Simulation summary

CoRuCu10 in Cm
functional: r2SCAN meta-GGA
B_0: 170 GPa

CeP2Rh2Y in Pc, no. 7
functional: HISS
remark: doubtful: it includes the strain energy of another functional's geometry
YRhP–CeRhP mixing energy (I41md endmembers as reference): -0.022 meV/atom

AlAu2Zn2(110) surface in Cmc2_1, no. 36, 12.5 Å film
functional: HSE12
remark: doubtful: the cells may differ in a second way, such as a distortion that only some of them made, so their differences needn't come from the stated change
E_vac − E_F: 4.43 eV

As2BaPt2 in I4/mmm, no. 139, H_i^×, 25-atom cell, from the pure elements
functional: DFT (PBEsol)
E_form: -0.37 eV

chalcopyrite CdSnAs2 in I-42d, Pb substituting for Sn, 1 in 8
functional: DFT-LDA
remark: doubtful: it includes the strain energy of another functional's geometry
substitutional energy: 0.48 eV

IrNi5 in Amm2, no. 38
functional: r2SCAN meta-GGA
atomic volume: 11.4 Å3/atom

Zr3S2Te4 in P3m1
functional: rev-vdW-DF2
remark: doubtful
DOS within ~0.4 eV of E_F: 0.301 states/eV per atom

C2CuN3 in Cmcm, no. 63, Sn_Cu, 1 in 6
functional: rVV10
theoretical energy gap between occupied and unoccupied states: 0.000 eV

Mg2Sc2Cu in I4/mmm, neutral Mg vacancy, 25-atom cell
functional: r2SCAN meta-GGA
mean outward NN displacement Δr around the defect: -0.016 Å
largest displacement of a host atom: 0.104 Å

La2ZnCrO6 in R-3, (11-20) surface, 11.1 Å film
functional: HSEsol
valence band maximum below the vacuum level: 6.37 eV

CdCs2K2P2(11-20) surface in R-3m, no. 166, 5.8 Å film
functional: DFT (PBEsol)
E_surf: 0.21 J/m^2

Ge2Sn3 in I-4m2, no. 119, Ge_Sn^× (site 2 of 3), 30-atom cell, Sn-rich
functional: DFT-LDA
remark: doubtful: it includes the strain energy of another functional's geometry
E_form: 0.11 eV

Br6SeTl2(101) surface in I4/m, no. 87, 11.8 Å film
functional: r2SCAN meta-GGA
E_surf: 0.07 J/m^2

Ni2PtSc3 in P4/mmm, no. 123, Lu_Sc (8-fold site), 1 in 12
functional: r2SCAN meta-GGA
DOS within ~0.4 eV of E_F: 0.616 states/eV per atom

CmPd3(111) surface in Pm-3m, no. 221, 4.7 Å film
functional: HSE06 hybrid DFT
remark: not the ground state
magnetization M: 1.78 Bohr magnetons per atom

CaZn5Zr4(110) surface in P4/mmm, no. 123, 4.7 Å film
functional: vdW-DF-C09
theoretical band gap E_g: 0.00 eV